Calculations on an In atom (bonded to 6 O; 2.66 Å from the defect) at interstitial H (charge -1; as H on metal; nearest metals Zn at 1.6 Å, Zn at 2.0 Å, In at 2.7 Å, Ga at 2.8 Å and Zn at 3.1 Å) in a-InGaZnO4 model prepared by cooling at 270 K/ps with r2SCAN (remark: such values missed their lab check, which had only other elements; a learned potential made the glass; usually not the lowest form at this charge; includes a lasting rearrangement of the glass) yield a ¹¹⁵In nuclear quadrupole coupling constant (C_Q) of -253 MHz and a η (EFG) of 0.19. Calculations on an In atom (bonded to 6 O at 2.06 to 2.35 Å) in a-In-Zn-O (cation ratio In:Zn = 5:1) (non-defective cell, melt-quench realization 1) with r²SCAN with semicore states (remark: such values missed their lab check, which had only other elements; a learned potential made the glass) yield a ¹¹⁵In nuclear quadrupole coupling constant (C_Q) of 167 MHz. With HSE06 on r²SCAN geometries, we obtain for an In atom (bonded to 6 O; 3.40 Å from the defect) at interstitial H (charge -1; as H on metal; nearest metals In at 1.8 Å, In at 2.1 Å, In at 2.9 Å, In at 2.9 Å and In at 3.2 Å) in amorphous 10:1:1 indium-gallium-zinc oxide (remark: such values missed their lab check, which had only other elements; a learned potential made the glass; usually not the lowest form at this charge) a ¹¹⁵In nuclear quadrupole coupling constant (C_Q) of 171 MHz. With r2SCAN, we obtain for an In atom (bonded to 6 O; 3.86 Å from the defect) at interstitial H (charge -1; as a hydroxyl; nearest metals In at 2.6 Å, In at 2.7 Å, In at 2.8 Å, In at 2.9 Å and In at 2.9 Å) in In2O3 (amorphous) (remark: such values missed their lab check, which had only other elements; a learned potential made the glass; it may ionize in a larger cell; metals trap two of the electrons, and in HSE06 such forms are almost never as stable as charge +1; includes a lasting rearrangement of the glass) a ¹¹⁵In nuclear quadrupole coupling constant (C_Q) of 124 MHz and a η (EFG) of 0.68. With r2SCAN, we obtain for an In atom (with a share of the trapped electrons; neighbours O at 2.16, 2.23, 2.27, 2.31 and 2.44 Å; nearest metal Zn at 2.71 Å; 1.89 Å from the defect) at an O vacancy (charge 0; the missing O was bonded to 2 In and 1 Zn; nearest metals Zn at 1.7 Å, In at 1.9 Å, In at 2.1 Å, In at 3.3 Å and Zn at 3.5 Å) in amorphous In-Ga-Zn oxide (In:Ga:Zn = 2:1:3) (remark: such values missed their lab check, which had only other elements; a learned potential made the glass; it may ionize in a larger cell) a ¹¹⁵In nuclear quadrupole coupling constant (C_Q) of 229 MHz and a η (EFG) of 0.74. Calculations on an In atom (bonded to 6 O; 2.62 Å from the defect) at interstitial H (charge +1; as a hydroxyl; nearest metals In at 2.6 Å, In at 2.7 Å, In at 2.7 Å, Zn at 2.8 Å and Ga at 3.2 Å) in amorphous 2:1:1 indium-gallium-zinc oxide with HSE06 on r²SCAN geometries (remark: such values missed their lab check, which had only other elements; a learned potential made the glass) yield a ¹¹⁵In nuclear quadrupole coupling constant (C_Q) of 152 MHz. Calculations on an In atom (bonded to 6 O; 3.60 Å from the defect) at interstitial H (charge -1; as a hydroxyl; nearest metals In at 2.5 Å, In at 2.7 Å, In at 2.7 Å, In at 2.7 Å and In at 2.8 Å) in a-In-Ga-O (cation ratio In:Ga = 3:1) with LAK on r²SCAN geometries (remark: such values missed their lab check, which had only other elements; a learned potential made the glass; it may ionize in a larger cell; metals trap two of the electrons, and in HSE06 such forms are almost never as stable as charge +1) yield a ¹¹⁵In nuclear quadrupole coupling constant (C_Q) of -179 MHz. Calculations on an In atom (bonded to 6 O at 2.06 to 2.42 Å) in amorphous In-Ga-Zn oxide (In:Ga:Zn = 4:1:1) (defect-free, quenched sample 3) with r²SCAN with semicore states (remark: such values missed their lab check, which had only other elements; a learned potential made the glass) yield a ¹¹⁵In nuclear quadrupole coupling constant (C_Q) of 357 MHz. With HSE06 on r²SCAN geometries, we obtain for an In atom (with a share of the trapped electrons; neighbours O at 2.10, 2.25 and 2.25 Å; nearest metal Zn at 2.67 Å; 2.65 Å from the defect) at interstitial H (charge -1; as a hydroxyl; nearest metals Zn at 2.5 Å, In at 2.5 Å, In at 2.5 Å, In at 2.7 Å and Zn at 2.9 Å) in amorphous 4:2:3 indium-gallium-zinc oxide (remark: such values missed their lab check, which had only other elements; a learned potential made the glass; it may ionize in a larger cell; metals trap two of the electrons, and in HSE06 such forms are almost never as stable as charge +1) a ¹¹⁵In nuclear quadrupole coupling constant (C_Q) of -395 MHz and a η (EFG) of 0.73. Calculations on an In atom (bonded to 6 O; 2.99 Å from the defect) at interstitial H (charge -1; as H on metal; nearest metals Ga at 1.8 Å, In at 2.0 Å, In at 2.7 Å, In at 3.0 Å and Ga at 3.0 Å) in amorphous In-Ga-Zn oxide (In:Ga:Zn = 2:2:1) with HSE06 on r²SCAN geometries (remark: such values missed their lab check, which had only other elements; a learned potential made the glass; usually not the lowest form at this charge) yield a ¹¹⁵In nuclear quadrupole coupling constant (C_Q) of -298 MHz. With r2SCAN, we obtain for an In atom (bonded to 6 O at 2.05 to 2.44 Å) in a-In-Ga-O (cation ratio In:Ga = 2:1) (non-defective cell, melt-quench realization 2) (remark: such values missed their lab check, which had only other elements; a learned potential made the glass) a ¹¹⁵In nuclear quadrupole coupling constant (C_Q) of -216 MHz and a η (EFG) of 0.84. Calculations on an In atom (bonded to 5 O and 1 H; to 6 O without the defect; 2.06 Å from the defect) at an O vacancy holding one H (charge +1; as H on metal; the missing O was bonded to 2 In and 1 Zn; nearest metals In at 2.1 Å, In at 2.1 Å, Zn at 2.2 Å, In at 3.2 Å and Zn at 3.2 Å) in amorphous 5:1:3 indium-gallium-zinc oxide with HSE06 on r²SCAN geometries (remark: such values missed their lab check, which had only other elements; a learned potential made the glass) yield a ¹¹⁵In nuclear quadrupole coupling constant (C_Q) of -144 MHz. Calculations on an In atom (bonded to 5 O; to 6 O without the defect; 2.42 Å from the defect) at an O vacancy (charge 0; the missing O was bonded to 2 In and 2 Zn; nearest metals In at 1.8 Å, Zn at 2.0 Å, Zn at 2.1 Å, In at 2.4 Å and Zn at 3.2 Å) in amorphous 3:1:1 indium-gallium-zinc oxide with HSE06 on r²SCAN geometries (remark: such values missed their lab check, which had only other elements; a learned potential made the glass) yield a ¹¹⁵In nuclear quadrupole coupling constant (C_Q) of 310 MHz.